{"formula": "β-silicon nitride", "sg": "P63/m, No. 176", "case": "P-on-Si substitution, 1E20 defects/cm3 of charge -1, P shifted off its lattice site (interstitial-like, adjacent vacancy), no phonon scattering by carriers, direction-averaged", "xc": "HSE06 (partly with r2SCAN force constants) + T-matrix and Boltzmann transport", "remark": "the same calculation in r2SCAN missed its lab check on dopants that give free carriers; the defect's scattering is probably a little low; this method makes the pure crystal's conductivity far too high", "additional thermal resistivity at 300 K [m K/kW]": 4.0}